Computed values

Compound, Space group, System, Theory, E_strain [meV/atom], Half-trace of the in-plane stress tensor (compression negative) [GPa]
ZrAl3-type Pd3In, "I4/mmm, #139", "(100) biaxial strain, ε_∥ = +2%, ε_⊥ = 0", r²SCAN, 13.08, 6.193